Computed values

With PBE+rVV10L, we obtain for InAlSSe (space group Pm, #6) (remark: doubtful: it includes the strain energy of another functional's geometry) a formation energy of -0.6 eV/atom. With DFT-PBEsol, we obtain for GaAl2PSbAs (space group P1) a formation energy of -0.3 eV/atom.